orthorhombic ordered W0.5Mo0.5Si2 (space group Cmmm), (100) surface, slab thickness = 6.8 Å | PET-OMAD-S (machine-learned potential) | surface energy σ 2.26 J/m^2
trigonal InGa5P3As3 (space group P31m), (10-10) surface, slab thickness = 6.0 Å | PBE | surface energy σ 0.54 J/m^2
monoclinic FeTi2S4 (space group C2/m), (001) surface, slab thickness = 5.1 Å | PBEsol (remark: doubtful) | surface energy σ 1.64 J/m^2
fcc rhodium, (111) surface, slab thickness = 6.6 Å | r²SCAN | surface energy σ 2.22 J/m^2
trigonal Al5GaN6 (space group P31m), (10-10) surface, slab thickness = 4.7 Å | PET-OMat-S (machine-learned potential) | surface energy σ 2.30 J/m^2
orthorhombic MgSiP2 (magnesium silicon phosphide) (space group Pna21), (010) surface, slab thickness = 8.1 Å | PBEsol | surface energy σ 0.75 J/m^2
monoclinic Cu4Al3 (space group C2/m), (100) surface, slab thickness = 8.4 Å | r²SCAN (remark: doubtful: it includes the strain energy of another functional's geometry) | surface energy σ 1.50 J/m^2
monoclinic CrMnAlSb (space group P21), (001) surface, slab thickness = 9.9 Å | PET-OMat-S (machine-learned potential) | surface energy σ 0.82 J/m^2
orthorhombic SnBi (space group Cmce), (001) surface, slab thickness = 6.5 Å | r²SCAN (remark: doubtful: it includes the strain energy of another functional's geometry) | surface energy σ 0.26 J/m^2
α-lead fluoride, (010) surface, slab thickness = 3.9 Å | r²SCAN (remark: doubtful: it includes the strain energy of another functional's geometry) | surface energy σ 0.27 J/m^2
monoclinic ordered In0.4Ga0.4Al0.2P (space group Cm), (010) surface, slab thickness = 6.0 Å | r2SCAN+D4 (remark: doubtful: it includes the strain energy of another functional's geometry) | surface energy σ 0.99 J/m^2
orthorhombic MoCo2B4 (space group Immm), (001) surface, slab thickness = 12.3 Å | PBEsol | surface energy σ 2.66 J/m^2
rhombohedral AlCu (space group R-3m), (11-20) surface, slab thickness = 9.6 Å | PET-OMat-S (machine-learned potential) | surface energy σ 1.24 J/m^2
trigonal Ga2AlP2As (space group P3m1), (11-20) surface, slab thickness = 7.9 Å | r2SCAN+D3(BJ)-ATM (remark: doubtful: it includes the strain energy of another functional's geometry) | surface energy σ 0.98 J/m^2
Ti (space group Fm-3m), (111) surface, 14.2 Å film | PET-OMat-S (machine-learned potential) | surface energy σ 1.57 J/m^2; vs measured: Ti (phase not stated): mean surface energy = 1.7 J/m² (high temperature, printed temperature unit doubtful)
tetragonal CaPd2As2 (space group I4/mmm), (100) surface, slab thickness = 6.4 Å | PET-OMat-S (machine-learned potential) | surface energy σ 0.68 J/m^2
epsilon-tantalum nitride (space group P-62m), (10-10) surface, slab thickness = 16.3 Å | revPBE (remark: doubtful: it includes the strain energy of another functional's geometry) | surface energy σ 2.56 J/m^2
orthorhombic TiPtSi2 (space group Pmn21), (100) surface, slab thickness = 5.4 Å | PET-MAD-S 1.6 (machine-learned potential) | surface energy σ 1.64 J/m^2
orthorhombic ordered Hf0.5ZrTi0.5N (space group Amm2), (010) surface, slab thickness = 11.4 Å | PET-OMAD-S (machine-learned potential) | surface energy σ 2.12 J/m^2
tetragonal W2Ni (space group I4/mmm), (100) surface, slab thickness = 8.0 Å | PBEsol | surface energy σ 3.04 J/m^2
orthorhombic Sc2GaN3 (space group Immm), (010) surface, slab thickness = 4.5 Å | SevenNet-0 (machine-learned potential) | surface energy σ 0.93 J/m^2
hexagonal LiCuS (space group P63/mmc), (11-20) surface, slab thickness = 5.8 Å | r2SCAN+D3(BJ) | surface energy σ 0.94 J/m^2
hexagonal ordered Ta0.5Nb0.5C (space group P-6m2), (11-20) surface, slab thickness = 3.7 Å | r²SCAN | surface energy σ 2.29 J/m^2
α-cristobalite SiO2 (space group P41212), (001) surface, 5.3 Å film | TPSS (remark: doubtful: it includes the strain energy of another functional's geometry) | surface energy σ 2.06 J/m^2; vs measured: SiO2 (amorphous): mean surface energy = 0.26 J/m² (296 K, total surface energy, anhydrous, heat of solution)
monoclinic Ga3PAsSb (space group Cm), (010) surface, slab thickness = 8.2 Å | PET-MAD-S 1.6 (machine-learned potential) | surface energy σ 0.64 J/m^2
rhombohedral ordered Mg0.5Zn0.5Se (space group R3m), (11-20) surface, slab thickness = 12.2 Å | PBEsol+D3(BJ) (remark: doubtful: it includes the strain energy of another functional's geometry) | surface energy σ 0.66 J/m^2
trigonal Mg3Zn2CdTe6 (space group P31m), (10-10) surface, slab thickness = 6.7 Å | PBEsol | surface energy σ 0.32 J/m^2
delta-tungsten mononitride, (11-20) surface, slab thickness = 4.3 Å | PET-MAD-S 1.6 (machine-learned potential) | surface energy σ 2.25 J/m^2
Pb4SSe3 (space group P4/mmm), (110) surface, 12.1 Å film | PBE (remark: doubtful: it includes the strain energy of another functional's geometry) | surface energy σ 0.22 J/m^2
orthorhombic ordered Sc0.5In0.5N (space group Pmmn), (010) surface, slab thickness = 6.9 Å | PBE | surface energy σ 0.88 J/m^2
L12 MgAg3 (space group Pm-3m), (111) surface, 9.4 Å film | r²SCAN | surface energy σ 0.93 J/m^2
orthorhombic CrNiTe2 (space group Imm2), (010) surface, slab thickness = 5.7 Å | SevenNet-l3i5 (machine-learned potential) | surface energy σ 0.74 J/m^2